tetragonal MoCoPt6 [P4/mmm] by r2SCAN-L (remark: not the ground state; doubtful: it includes the strain energy of another functional's geometry) => formation enthalpy -0.11 eV/atom
tetragonal Ti8ZnC4 [I4/m] by mBEEF (remark: doubtful: it includes the strain energy of another functional's geometry) => formation enthalpy -0.68 eV/atom
hexagonal SrMgSi4 [P6/mmm] by PET-OMat-S (machine-learned potential) => formation enthalpy -0.11 eV/atom
orthorhombic SbAl4PAs4 [Imm2] by SCAN (remark: doubtful: it includes the strain energy of another functional's geometry) => formation enthalpy -0.35 eV/atom
trigonal LaScH2ClI3 [P3m1] by MACE-MPA-0+D3(BJ) (machine-learned potential) => formation enthalpy -1.52 eV/atom
Cu2CdSnSe4 [Pmm2] by PET-OMat-S (machine-learned potential) => formation enthalpy -0.34 eV/atom
monoclinic Pb6CdSnS8 [P2/m] by GGA-PBEsol => formation enthalpy -0.53 eV/atom
monoclinic In5P2As2Sb [C2] by MACE-MPA-0 (machine-learned potential) => formation enthalpy -0.21 eV/atom
tetragonal Mg3Hg2S4Se [I-4m2] by revTPSS (remark: doubtful: it includes the strain energy of another functional's geometry) => formation enthalpy -0.92 eV/atom
rhombohedral SnSiC2 [R3m] by HSE (remark: doubtful: it includes the strain energy of another functional's geometry) => formation enthalpy 0.92 eV/atom
MgPd4Pt4 [I4/mmm] by r²SCAN => formation enthalpy -0.28 eV/atom
orthorhombic BaFeNiP2 [F222] by r²SCAN => formation enthalpy -0.87 eV/atom
rhombohedral RhTeBr [R3m] by rVV10 => formation enthalpy -0.54 eV/atom
trigonal NaSrSbCl6 [P312] by MACE-MPA-0+D3(BJ) (machine-learned potential) => formation enthalpy -1.82 eV/atom
Cu3Ge [I4/mmm] by GGA-PBEsol => formation enthalpy -0.01 eV/atom
monoclinic Hf2Zr2RuRh3 [Cm] by r²SCAN => formation enthalpy -0.85 eV/atom
monoclinic AuCdAlTe3 [Cm] by GGA-PBEsol => formation enthalpy -0.27 eV/atom
tetragonal CaCoSb2 [P4/nmm] by r²SCAN (remark: doubtful) => formation enthalpy -0.50 eV/atom
CrAuTe4 [P2/m] by MACE-MPA-0 (machine-learned potential) => formation enthalpy -0.17 eV/atom
monoclinic nickel pyrovanadate [C2/c] by r2SCAN+rVV10 (remark: not the ground state) => formation enthalpy -2.06 eV/atom
La3Y3Pd8 [R3] by rVV10+SOC (remark: doubtful: it includes the strain energy of another functional's geometry) => formation enthalpy -0.86 eV/atom
SrZrSb2 [R-3m] by HSE (remark: doubtful: it includes the strain energy of another functional's geometry) => formation enthalpy -0.96 eV/atom
CaZn3O4 [Cm] by r²SCAN => formation enthalpy -1.95 eV/atom
cubic Mn3Sn [Pm-3n] by PET-OMat-S (machine-learned potential) (remark: not the ground state) => formation enthalpy 0.18 eV/atom